DFT results

* Sb diffusion along the (11-22)[1-100] symmetric tilt grain boundary in hcp Ru: r²SCAN (remark: this method missed its lab check) solute segregation energy from the preferred site in bulk ruthenium (negative for binding) -0.53 eV